When gaseous ZnClBr (name: bromochlorozinc) is calculated with ωB97X-D3(BJ), the ω_1 (harmonic, 4 modes in ascending order) is 94 cm-1, the ω_2 (harmonic, 4 modes in ascending order) is 94 cm-1, the ω_3 (harmonic, 4 modes in ascending order) is 279 cm-1 and the ω_4 (harmonic, 4 modes in ascending order) is 481 cm-1.